Calculated properties

[GFN1-xTB (tight binding)] rock-salt TiC [Fm-3m], at 12 GPa (remark: without LO-TO splitting): ω_max(Γ) = 426 cm^-1
[PET-OMat-S (machine-learned potential)] trigonal Pt2Co3Fe [P3m1, trigonal]: bulk modulus B = 198 GPa
[HSE06@PBE] monoclinic Al2In2S5O [C2, monoclinic], +2% uniaxial strain along [100]: calculated E_g (direct) = 1.655 eV
[DFT (PBE)] trigonal AlIn2AsSb2 [P3m1, trigonal]: softest optical mode frequency at q = 0 (negative if unstable) = 30.14 cm^-1